cubic Ni2Pa in Fd-3m / PET-MAD, quasi-harmonic to first order, on a structure that the potential relaxed and DFT didn't / orientationally averaged coefficient of linear thermal expansion α at 300 K from a machine-learned interatomic potential 16.5 ppm/°C / mean linear thermal expansion coefficient from 300 to 1000 K predicted by a machine-learning potential 16.9 ppm/°C / Grüneisen parameter γ at 300 K (MLIP) 3.20 / thermal pressure coefficient αK_T at 300 K (MLIP) 8.54 MPa/K / linear thermal expansion coefficient along the a axis at 300 K from a machine-learning potential 16.5 ppm/°C / linear thermal expansivity parallel to b at T = 300 K (machine-learned force field) 16.5 ppm/°C
hexagonal AsBe2Sc3Si2 in P-6m2 / r2SCAN+rVV10 / magnetic moment per atom 0.00 μB per atom
cinnabar-type HgO in P3121 / optB86b-vdW / calculated Eg^dir 1.45 eV
BaCu2S2 in I4/mmm / r2SCAN+rVV10 with independent particles and HSE06's gap, at long wavelengths / Δn(ω→0) in the IPA 0.027 / independent-particle refractive index in the long-wavelength limit 2.77
monoclinic BrHSi in C2/m / r2SCAN+rVV10 / D_calc 2.80 g/cm^3 / energy relative to the most stable decomposition products 49 meV/atom / cohesive energy Ec 3.21 eV atom⁻¹
tetragonal Bi4CsF13 in I-4 / DFT (r2SCAN) / cell volume per atom 15.7 Å3/atom
cubic SiTc2U in Fm-3m / DFT (r2SCAN) / magnetic moment per atom 0.00 μB per atom
ScAlO3 in P63/mmc / DFT (r2SCAN) (remark: without LO-TO splitting) / ω_max(Γ) 800 1/cm
orthorhombic Ca3In2N4 in Pnnm / DFT (r2SCAN) (remark: without LO-TO splitting) / ω_max(Γ) 554 1/cm
hexagonal CScZr2 in P63/mmc / DFT (r2SCAN) / magnetic moment per atom 0.00 μB per atom
monoclinic AgNaSe4Y2 in P2/m / r2SCAN+rVV10 / static dielectric constant ε0 18.5
LiNi2CrO4 in Fmmm / r2SCAN+U / maximum local magnetic moment 2.45 μ_B / net magnetization 0.00 T / energy of the lowest non-ferromagnetic order relative to the ferromagnetic state -90 meV per magnetic atom